Compound; Symmetry; System; measured; Functional; Remark; Result
strontium iron arsenide SrFe2As2; I4/mmm; (101) slab, slab thickness = 7.4 Å; -; PBE; doubtful; work function 3.40 eV
Mn2FeCo3P3; Amm2; -; -; PBEsol; -; "density 7.487 g/cm³; mean distance to the nearest neighbour 2.221 Å; lattice constant a 3.397 Å; lattice constant b 9.898 Å; lattice constant c 5.744 Å; mean distance from Mn to its 11 nearest neighbours 2.532 Å"
InGaSb2; P3m1; (11-20) surface, 6.8 Å film; -; PBE; -; ionization energy 4.89 eV
Pt-Au compound Pt3Au; C2/c; neutral point defect V(Au), calculated in a cell of 32 atoms; -; PBEsol; -; "mean outward shift of the defect site's first shell of neighbours -0.069 Å; largest shift of a host atom 0.100 Å"
Cd2SnSiO6; R3; -; -; AM05; -; volume 11.6 Å³ per atom
tungsten carbide W6C5; C2/m; -; -; PBEsol; -; volume 10.8 Å³ per atom
Cu2ReBr6; R-3; sheet, 1 layer; -; rev-vdW-DF2; -; largest spin moment on one atom 2.172 μB
Hf3ZrS5Se3; Pm; neutral point defect V(S) (site 4 of 5), calculated in a cell of 24 atoms; -; PBE+D3(BJ); -; "mean outward shift of the defect site's first shell of neighbours 0.069 Å; largest shift of a host atom 0.082 Å"
In2GaAs2Sb (11-20); P3m1; slab thickness = 8.6 Å; -; PBEsol; -; "mean distance to the nearest neighbour 2.580 Å; distance between the film's outermost nuclei 7.637 Å; shortest distance between two atoms 2.464 Å"
wurtzite AlN (10-10); P6_3mc; slab thickness = 10.8 Å; AlN (wurtzite, P63mc): electron affinity 1.9 eV (298 K); r2SCAN+D3(BJ); -; electron affinity 2.74 eV
cuprite Cu2O; -; -; bulk modulus 111.96 GPa (298 K, adiabatic); PBE; -; bulk modulus 112 GPa
scandium aluminum nitride ScAlN2; C2/m; neutral point defect Al(Sc) (site 1 of 2), vs. pure elements, 24 atoms/cell; -; optB88-vdW; doubtful: it includes the strain energy of another functional's geometry; formation energy 1.23 eV
4H-ZnS; -; -; band gap 3.85 eV (4H); HSE06; -; "theoretical widest gap near the Fermi level 3.434 eV; theoretical gap between filled and empty levels 3.434 eV"
TaNO (110); C2/m; slab thickness = 3.7 Å; -; MACE-MPA-0 (machine-learned potential); -; surface energy 0.84 J/m²
rhombohedral KNbO3; R3m; point defect Ir(Nb), 1-in-9 replacement; -; PBEsol; doubtful; largest spin moment on one atom 0.713 μB
W4Mo; Fmmm; (010) surface, 9.0 Å film; -; r2SCAN; doubtful; density of states within about 0.2 eV of the Fermi level 0.748 states/eV per atom